DFT results

Within r²SCAN with HSE06 band edges, F_O in Y₄Zr₃O₁₂ (P1̄, triclinic) (2i position, fractional coordinates 0.31, 0.07, 0.94) is found to have a (1+/0) defect level above the top of the valence band of 4.97 eV, a (1+/0) defect level below the bottom of the conduction band of 0.85 eV, a (0/1-) defect level above the top of the valence band of 5.03 eV and a (0/1-) defect level below the bottom of the conduction band of 0.80 eV. Within r2SCAN, nitrogen diffusing interstitially in elemental silicon (1- charge state) is found to have an activation energy for 3D migration of 0.46 eV. The (0001) surface of La3ZnN (R-3c) (ending in La3Zn over N and, on the other side, ending in N over La3Zn) was studied in r²SCAN+rVV10, where its average surface energy equals 1.18 J/m² and its average of the principal surface stresses (mean of both faces, tension positive) equals 0.7 N/m. Within r2SCAN, a (101̄0)-oriented surface of Zr₅Pb₃Sb (P6₃/mcm, hexagonal) (outermost layer Pb, subsurface Zr) is found to have a scalar surface stress ½ Tr f (positive if tensile) of 2.0 N/m. Within HSE06, a (010)-oriented surface of Na₂MgCl₄ (Pbam, orthorhombic) (outermost layer Na, subsurface Cl, from the bulk band edges) is found to have a conduction band minimum below the vacuum level of 1.90 eV. Al_Mg in Mg₂SnGeN₄ (Pmn2₁, orthorhombic) (host decomposition products as atomic reservoirs) was studied in r²SCAN with HSE06 band edges, where its defect formation energy of the +1 charge state for EF at the valence band edge equals -1.42 eV and its defect formation energy of the 0 charge state for EF at the valence band edge equals 1.28 eV. Within HSE06, Vac_Bi in Ba₂BiInS₅ (Cmc2₁, orthorhombic) is found to have a (1-/3-) defect level above the top of the valence band of 1.17 eV and a (1-/3-) defect level below the bottom of the conduction band of 1.10 eV. Within r²SCAN with HSE06 band edges, As vacancy in Ca3Cu2Zn2As4 (P-3m1) (site 2d at 1/3 2/3 0.39, in the growth that favours it most) (remark: further charges may be stable) is found to have an E_form (EF at midgap) of 2.34 eV. Within r2SCAN, a dilute Ni impurity in SrRh₂Ge₂ (I4/mmm, tetragonal) (remark: it replaces Rh) is found to have an E_sol at the solubility limit of 0.31 eV and a volume change of the host lattice of -2.5 Å³ per solute atom. Within r2SCAN, a (010)-oriented surface of CrNiAs₂ (Pnnm, orthorhombic) (outermost layer 2 As, subsurface Cr₂Ni₂, 2 As, 2 As and Ni) is found to have a WF of 4.94 eV. Within r²SCAN with HSE06 band edges, Co_Zn in Cu₂ZnSiSe₂S₂ (C2, monoclinic) (remark: further charges may be stable) is found to have an emission linewidth at 300 K for hole capture by the -1 charge state of 0.24 eV. Within r2SCAN, a dilute Cr solute in DyFeC2 (Amm2) (remark: it replaces Fe; 4f moments left out) is found to have an E_sol at the solubility limit of 0.19 eV, a volume change of the host lattice of 3.3 Å³ per solute atom and a solute magnetic moment of 2.0 Bohr magnetons. Within HSE06, Ni_Ti in lead zirconate titanate 50/50 (R3m, rhombohedral) (remark: further charges may be stable) is found to have a (2+/1-) defect level above the top of the valence band of 0.41 eV, a (2+/1-) defect level below the bottom of the conduction band of 3.49 eV, a (1-/2-) defect level above the top of the valence band of 0.49 eV, a (1-/2-) defect level below the bottom of the conduction band of 3.40 eV, a (2-/4-) defect level above the top of the valence band of 3.88 eV and a (2-/4-) defect level below the bottom of the conduction band of 0.02 eV. Within r2SCAN, a dilute Cr solute in D019 WCo3 (P63/mmc) (remark: it replaces W; with a chemical potential of 0.0 eV for the replaced atom) is found to have an enthalpy of dissolution of the solute from its elemental form of 0.69 eV. Within r2SCAN, the C_Si–Fᵢ center in α-quartz silicon dioxide (remark: C_Si–F_i(+1) can rearrange into a lower defect; C_Si–F_i(0) can rearrange into a lower defect; C_Si–F_i can rearrange into a lower defect) is found to have a (1+/0) defect level above the top of the valence band of 0.79 eV. Al_Sc in ScAlCO (P6₃mc, hexagonal) (growth conditions most conducive to defect formation) was studied in r²SCAN with HSE06 band edges, where its defect formation energy of the 0 charge state for EF at the valence band edge equals 0.64 eV.